{"compound": "Co5Al", "space_group": "P-62m", "system": "neutral Co vacancy (next to 3 Al and 9 Co), 36-atom cell", "method": "PBEsol+DMFT", "largest lasting magnetic moment of any d shell in the paramagnetic regime [Bohr magnetons]": 0.769, "largest instantaneous d-shell magnetic moment [Bohr magnetons]": 1.593}
{"compound": "N4TaTi2Zr", "space_group": "P2/m", "system": "C_{N} (next to 2 Ta, 3 Ti and 1 Zr), substituted fraction x = 1/16", "method": "PBEsol+DMFT", "largest lasting magnetic moment of any d shell in the paramagnetic regime [Bohr magnetons]": 0.112, "largest instantaneous d-shell magnetic moment [Bohr magnetons]": 1.455}
{"compound": "FeNa6S4", "space_group": "P63mc", "system": "Cu_{Fe}, substituted fraction x = 1/4", "method": "PBEsol+DMFT", "largest lasting magnetic moment of any d shell in the paramagnetic regime [Bohr magnetons]": 3.364, "largest instantaneous d-shell magnetic moment [Bohr magnetons]": 3.433}
{"compound": "gupeiite (triiron silicide)", "system": "Sb_{Si}, substituted fraction x = 1/8", "method": "PBEsol+DMFT", "largest lasting magnetic moment of any d shell in the paramagnetic regime [Bohr magnetons]": 2.330, "largest instantaneous d-shell magnetic moment [Bohr magnetons]": 2.594}
{"compound": "Fe3Ta2Zr", "space_group": "P4/mmm", "method": "PBEsol+DMFT", "largest lasting magnetic moment of any d shell in the paramagnetic regime [Bohr magnetons]": 0.719, "largest instantaneous d-shell magnetic moment [Bohr magnetons]": 1.830, "quasiparticle mass renormalization": 1.952}
{"compound": "distrontium stannate", "space_group": "Cmce", "system": "substitutional vanadium on the Sr site, doped with 8.33% vanadium", "method": "PBEsol+DMFT", "largest lasting magnetic moment of any d shell in the paramagnetic regime [Bohr magnetons]": 2.900, "largest instantaneous d-shell magnetic moment [Bohr magnetons]": 2.979}
{"compound": "Fe3Pt2", "system": "(001) film, about 9 Å thick ({100} on the underlying cubic axes), with Ru for the outermost Fe", "method": "PBEsol+DMFT", "largest lasting magnetic moment of any d shell in the paramagnetic regime [Bohr magnetons]": 2.504, "largest instantaneous d-shell magnetic moment [Bohr magnetons]": 2.749}
{"compound": "Co6Ge2Si", "space_group": "P-62m", "system": "Al_{Ge}, substituted fraction x = 1/6", "method": "PBEsol+DMFT", "largest lasting magnetic moment of any d shell in the paramagnetic regime [Bohr magnetons]": 0.539, "largest instantaneous d-shell magnetic moment [Bohr magnetons]": 1.475}
{"compound": "CoCu2Ni", "space_group": "P3m1", "system": "Pd_{Co}, doped with 25% palladium", "method": "PBEsol+DMFT", "largest lasting magnetic moment of any d shell in the paramagnetic regime [Bohr magnetons]": 1.162, "largest instantaneous d-shell magnetic moment [Bohr magnetons]": 1.707}
{"compound": "AgAuCoSn2", "space_group": "P3m1", "system": "neutral V_{Co}, 30 atoms/cell", "method": "PBEsol+DMFT", "largest lasting magnetic moment of any d shell in the paramagnetic regime [Bohr magnetons]": 0.274, "largest instantaneous d-shell magnetic moment [Bohr magnetons]": 1.411}
{"compound": "RuNi6Zn", "space_group": "P4/mmm", "system": "neutral Ru-on-Zn antisite, 32-atom cell", "method": "PBEsol+DMFT", "largest lasting magnetic moment of any d shell in the paramagnetic regime [Bohr magnetons]": 0.502, "largest instantaneous d-shell magnetic moment [Bohr magnetons]": 1.587}
{"compound": "L12 Ir3Nb", "method": "PBEsol+DMFT", "largest lasting magnetic moment of any d shell in the paramagnetic regime [Bohr magnetons]": 0.000, "largest instantaneous d-shell magnetic moment [Bohr magnetons]": 1.690}
{"compound": "F5H2K2MnO", "space_group": "P21/m", "method": "PBEsol+DMFT", "remark": "not the ground state", "largest lasting magnetic moment of any d shell in the paramagnetic regime [Bohr magnetons]": 3.918, "largest instantaneous d-shell magnetic moment [Bohr magnetons]": 3.967}
{"compound": "triiron aluminide", "space_group": "Fm-3m", "method": "PBEsol+DMFT", "largest lasting magnetic moment of any d shell in the paramagnetic regime [Bohr magnetons]": 2.206, "largest instantaneous d-shell magnetic moment [Bohr magnetons]": 2.536}
{"compound": "Al3Ge2RuZr3", "space_group": "P31m", "system": "Si_{Ge}, substituted fraction x = 1/6", "method": "PBEsol+DMFT", "largest lasting magnetic moment of any d shell in the paramagnetic regime [Bohr magnetons]": 0.065, "largest instantaneous d-shell magnetic moment [Bohr magnetons]": 1.421}
{"compound": "Heusler Co2FeGa", "system": "Mo_{Fe}, substituted fraction x = 1/8", "method": "PBEsol+DMFT", "largest lasting magnetic moment of any d shell in the paramagnetic regime [Bohr magnetons]": 2.599, "largest instantaneous d-shell magnetic moment [Bohr magnetons]": 2.797}